Simulation summary

At the HSE level, orthorhombic Cs2NaAlBi2 in Ibam, orthorhombic shows a calculated least direct gap of 1.25 eV. According to HSE, RbAu3S2 in P63/mmc has a calculated least direct gap of 1.69 eV. At the HSE level, hexagonal HoHBr2 in P6_3/mmc, hexagonal (remark: 4f levels left out) shows a calculated least direct gap of 4.67 eV. At the HSE level, cubic NaAg3I4 in P-43m, cubic shows a calculated least direct gap of 2.97 eV.